We ran SevenNet-l3i5 (machine-learned potential) on tetragonal ordered Sn₀.₅Ge₀.₅S in #123 and found that its bulk modulus is 60 GPa.

We ran PET-OMAD-S (machine-learned potential) on trigonal ScSn₂N₃ in #164 and found that its bulk modulus is 156 GPa.

When Sc4C in Cmce is calculated with SevenNet-0 (machine-learned potential), the bulk modulus is 63 GPa.

We ran vdW-DF2 on tetragonal V₃In in #123 and found that its bulk modulus is 117 GPa.

We ran MACE-MPA-0 (machine-learned potential) on Nb5Ga2C3 in R-3m and found that its bulk modulus is 201 GPa.

We ran EAM (force field) on face-centered cubic Ni and found that its bulk modulus is 180 GPa. In the lab, it shows a bulk modulus of 177.3 GPa (soft).

When orthorhombic InS in Pnnm is calculated with DFT-LDA, the bulk modulus is 43 GPa.

We ran DFT (PBEsol) on tetragonal PbSnTe₂ in #123 and found that its bulk modulus is 46 GPa.

We ran PET-OMAD-S (machine-learned potential) on monoclinic La₃In₂Ge₄ in #12 and found that its bulk modulus is 62 GPa.

When monoclinic Na₂LiSbS₄ in #5 is calculated with MACE-MPA-0 (machine-learned potential), the bulk modulus is 19 GPa.

When triclinic MgAg₂SiTe₃S in #1 is calculated with PET-OMat-S (machine-learned potential), the bulk modulus is 38 GPa.

We ran PET-OMAD-S (machine-learned potential) on orthorhombic ordered Ge₀.₂₅Sn₀.₇₅Te₀.₂₅Se₀.₇₅ in #74 (Imma ordering, 50% unlike pairs) and found that its bulk modulus is 56 GPa.